DFT results

formula & space group & method & remark & result \\
\hline
WNb$_3$STe$_7$ & Pm, No. 6 & r²SCAN & doubtful: it includes the strain energy of another functional's geometry & ΔE$_f$ -0.42 eV/atom \\
GeSc$_4$Te$_7$ & P$\bar{3}$m1, No. 164 & LDA & - & lowest q = 0 optical phonon frequency ν$_{opt}$ (minus sign if imaginary) 17.14 1/cm \\